r²SCAN+rVV10 gives wurtzite magnesium sulphide a volumetric mass density of 2.08 g/cm³ and a cohesive energy of the solid of 4.10 eV atom⁻¹. In experiments on MgS (Fm-3m), the cohesive energy is 185 kcal/mol (298 K). In experiments on MgS (cubic, Fm-3m), the density is 2.68 g/cm³ (298 K).
BEEF-vdW predicts that LuScPd (I41/amd) has a volumetric mass density of 8.25 g/cm³ and a density of states at the Fermi level of 0.56 per eV per atom.
r²SCAN+rVV10 gives orthorhombic zinc silicon nitride a volumetric mass density of 4.94 g/cm³, a formation energy with respect to competing phases of -212 meV atom⁻¹ and a cohesive energy of the solid of 5.05 eV atom⁻¹.
r²SCAN predicts that VMo7Ge6Si10 (Pmma) has a volumetric mass density of 7.16 g/cm³, a formation energy with respect to competing phases of 42 meV atom⁻¹, a cohesive energy of the solid of 5.07 eV atom⁻¹ and a density of states at the Fermi level of 0.16 per eV per atom.
r²SCAN predicts that Zr₂GeO₆ (C2/c) has a volumetric mass density of 5.92 g/cm³, a formation energy with respect to competing phases of 32 meV atom⁻¹ and a cohesive energy of the solid of 6.67 eV atom⁻¹.
r²SCAN+rVV10 gives CsCuAl₃Si (P4/nmm) a volumetric mass density of 3.93 g/cm³, a formation energy with respect to competing phases of 12 meV atom⁻¹, a cohesive energy of the solid of 3.65 eV atom⁻¹ and a density of states at the Fermi level of 0.18 per eV per atom.
GGA-PBEsol gives anti-CdI2-type Ti2O (P-3m1) a volumetric mass density of 5.20 g/cm³ and a density of states at the Fermi level of 0.35 per eV per atom. In experiments on it, the density is 5 g/cm³ (hexagonal, X-ray density).
r²SCAN gives Ir₂Ga₂Sn (Pbcn) a volumetric mass density of 12.74 g/cm³, a formation energy with respect to competing phases of 35 meV atom⁻¹, a cohesive energy of the solid of 5.01 eV atom⁻¹ and a density of states at the Fermi level of 0.10 per eV per atom.
r²SCAN predicts that Ru₄Ga₃Ge (Pmmm) has a volumetric mass density of 10.55 g/cm³, a formation energy with respect to competing phases of 2 meV atom⁻¹, a cohesive energy of the solid of 5.01 eV atom⁻¹ and a density of states at the Fermi level of 0.77 per eV per atom.
r²SCAN+rVV10 gives Ca₂AsI (R-3m) a volumetric mass density of 3.85 g/cm³, a formation energy with respect to competing phases of -42 meV atom⁻¹ and a cohesive energy of the solid of 3.89 eV atom⁻¹.
r²SCAN+rVV10 predicts that Pb₇LaGdTh₇Cl₄₈ (P3) has a volumetric mass density of 4.25 g/cm³, a formation energy with respect to competing phases of 86 meV atom⁻¹ and a cohesive energy of the solid of 4.31 eV atom⁻¹.
r²SCAN predicts that AlGeTaO6 (P42nm) has a volumetric mass density of 6.97 g/cm³, a formation energy with respect to competing phases of 37 meV atom⁻¹ and a cohesive energy of the solid of 6.32 eV atom⁻¹.